DFT-HSE06 predicts that the neutral point defect V_Ba (site 1 of 2) in trigonal Ba3LaSn2O9 in P-3m1 (pure-element reservoirs, 30-atom supercell) (remark: doubtful: it includes the strain energy of another functional's geometry) has an energy of formation of 10.9 eV.